Within SevenNet-0 (machine-learned potential), HfZr3Pb2As2 (P3m1) is found to have a bulk elastic modulus of 98 GPa.

Mn16GaGe (C2/m) was studied in GGA-PBEsol, where its bulk elastic modulus equals 266 GPa.

MoNi8 (I4/mmm) was studied in EAM (force field), where its bulk elastic modulus equals 170 GPa.

AgAu2CsSe2 (C2/m) was studied in GGA-PBEsol, where its bulk elastic modulus equals 13 GPa.

Ni3Sb2 (Ibam) was studied in GGA-PBEsol, where its bulk elastic modulus equals 131 GPa.

Within GGA-PBEsol, As2Mg4N (I4/mmm) is found to have a bulk elastic modulus of 78 GPa.

CoGa8La2 (P4/mmm) was studied in MACE-MPA-0 (machine-learned potential), where its bulk elastic modulus equals 65 GPa.

Within DFT-LDA, AlCoRuTi (Pmmm) is found to have a bulk elastic modulus of 229 GPa.

Within MACE-MPA-0 (machine-learned potential), AgLa2LiO2Te2 (P-4m2) is found to have a bulk elastic modulus of 58 GPa.

C2Gd (C2/c) was studied in r2SCAN meta-GGA, where its bulk elastic modulus equals 98 GPa.

ordered Ti2Sn0.5Si0.5N (P-6m2) was studied in PET-OMat-S (machine-learned potential), where its bulk elastic modulus equals 162 GPa.

Within r2SCAN meta-GGA, AsBePSn (Cc) is found to have a bulk elastic modulus of 73 GPa.

Co4NiRu (C2/m) was studied in SevenNet-l3i5 (machine-learned potential), where its bulk elastic modulus equals 197 GPa.

Within r2SCAN meta-GGA, AlScSi2 (P-3m1) is found to have a bulk elastic modulus of 88 GPa.

CdCuO4Zn2 (P3m1) was studied in MACE-MPA-0 (machine-learned potential), where its bulk elastic modulus equals 113 GPa.

ordered Mg1.5Hg0.5Au (P4/mmm) was studied in PET-OMat-S (machine-learned potential), where its bulk elastic modulus equals 59 GPa.

Se2Si (P-3m1) was studied in rVV10, where its bulk elastic modulus equals 40 GPa.

CdZn5S5Se (P3m1) was studied in Stillinger-Weber (force field), where its bulk elastic modulus equals 81 GPa.

DyIrAl2 (Cmcm) was studied in MACE-MPA-0 (machine-learned potential) (remark: not the ground state), where its bulk elastic modulus equals 95 GPa.

Within GGA-PBEsol, Pt5Zn3 (Pbam) is found to have a bulk elastic modulus of 221 GPa.

Within GGA-PBEsol, AlCo2Cu (P4/mmm) (in the Ru2CuAl lattice) is found to have a bulk elastic modulus of 84 GPa.

RuSb4 (C2221) was studied in SevenNet-l3i5 (machine-learned potential), where its bulk elastic modulus equals 80 GPa.

NiPV6 (P-3) was studied in GGA-PBEsol, where its bulk elastic modulus equals 221 GPa.

Co5Pt4 (I4/mmm) was studied in EAM (force field), where its bulk elastic modulus equals 221 GPa.

ReFeCoGe (F-43m) was studied in GGA-PBEsol, where its bulk elastic modulus equals 253 GPa.

Within HSE06 hybrid DFT, MgYAu2 (P63/mmc) is found to have a bulk elastic modulus of 89 GPa.

ordered LiMg0.5Cd0.5P (P-4m2) was studied in r2SCAN meta-GGA, where its bulk elastic modulus equals 58 GPa.

Ir4Mg3Si (I4/mmm) was studied in PET-MAD-S 1.6 (machine-learned potential), where its bulk elastic modulus equals 175 GPa.

Al2Ba2O5 (P4/mmm) (20 GPa) was studied in rigid-ion Morse (force field), where its bulk elastic modulus equals 214 GPa.

Cd2HgS2Se (Imm2) was studied in GGA-PBEsol, where its bulk elastic modulus equals 58 GPa.

ordered In0.8Al0.1Ga0.1P0.6As0.4 (C2) was studied in PET-OMAD-S (machine-learned potential), where its bulk elastic modulus equals 62 GPa.

Within PET-OMAD-S (machine-learned potential), Ta3MoC4 (I4/mmm) is found to have a bulk elastic modulus of 312 GPa.